Computed values

crystal  symmetry  functional  reflectance (450 nm) [%]  reflectance (550 nm) [%]  reflectance (633 nm) [%]  reflectance (650 nm) [%]
Y₂Ni₂Zn₁₅  R3̄m  DFT (r2SCAN)  57  55  62  62
LaY₂In₆  P6/mmm  DFT (r2SCAN)  56  60  60  60